At the r²SCAN+rVV10 level, an isolated AlN(100) slab of 8 cation planes built from the B1 (Fm-3m) phase (2×2 cell, with 3 H2O taken up on each face per 32 Å² cell) (remark: not checked against measurements; it may have no barrier to the lower form; only metastable) shows an in-plane surface stress τ in the direction of the 5.70 Å cell vector (positive in tension) of 2.26 N/m, a surface stress component perpendicular to the 5.70 Å axis (positive in tension) of 3.43 N/m and an absolute value of the shear surface stress τ$_{xy}$ with x parallel to the 5.70 Å lattice vector of 0.00 N/m.